Simulation summary

tetragonal SiS$_{2}$, point defect Pb$_{\mathrm{Si}}$, dopant: Pb, 25% | DFT-HSE06 | calculated largest spacing between adjacent energy levels near the Fermi level: 2.493 eV | calculated E$_{LUMO}$ − E$_{HOMO}$: 2.493 eV
RhMg$_{2}$Sr (space group R3m, no. 160), point defect Ca$_{\mathrm{Mg}}$ (site 1 of 2), 1 of 16 replaced | DFT-r2SCAN | substitutional energy: 0.28 eV
Ba3Pt4Zn7 (space group P-1), neutral Zn interstitial, 28-atom cell, from the pure elements | r²SCAN+D3(BJ) | formation energy E$_{f}$: 0.52 eV
PtSn$_{2}$S$_{5}$Se (space group Cm, no. 8), freestanding sheet, 2 layers thick | MS-B86bl (remark: doubtful) | ionisation energy: 6.02 eV
hexagonal Sb$_{2}$Te (space group P-3m1, no. 164) | r²SCAN-L | density of states within about 0.4 eV of the Fermi energy: 0.168 states/eV per atom
Zn$_{3}$Ag$_{4}$Zr$_{2}$ (space group Fmmm, no. 69) | DFT-PBEsol (remark: without LO-TO splitting) | top zone-centre optical mode: 277 cm^-1
SnGeTe3 (space group P-31m), sheet, 2 layers | rVV10 | energy of cleavage: 0.45 J/m2
(11-20)-oriented NiPt$_{3}$ surface (space group R-3m, no. 166), 4.1 Å slab | DFT-PBEsol | net magnetic moment μ: 0.61 μB/atom